DFT results

formula; system; functional; remark; result
the aqueous cleavage of the Si-O bond of Si(OSiH3)(OH)F-OSiH3 (a cluster model of SiO2) by H3PO4 with H3O⁺; 3 further explicit waters, etchant at 1 mol/L, its parts already together, associative path; ωB97M-V/C-PCM//B3LYP-D4; "this method missed its lab check; in ωB97M-V/SMD it lies below a neighboring minimum, so is no barrier from that side"; G(TS3, Si-O breaking) − ΣG(isolated reactants) at 25 °C 73.5 kJ/mol
aqueous cleavage of the Sn-O bond of Sn(CH₃)(OH)₂-OSn(OH)₂CH₃ (a cluster model of a tin-oxo resist) by H₂PO₄⁻; 3 additional explicit water molecules, 1 M etchant, pathway in which the metal first binds the incoming group; ωB97M-V/SMD//B3LYP-D4; "this method missed its lab check; no saddle was found, so a constrained structure stands in for it; includes the metal's uptake of water; the metal may hold too few waters; forms with a further bridge, which can be much lower, were left out"; Gibbs energy of the third transition state relative to the separated reactants (Sn-O forms and Sn-O breaks, 25 °C) -20.8 kJ/mol